Calculated properties

* LuHfSbO6 (space group P2/c): r2SCANh volume 11.7 Å³/atom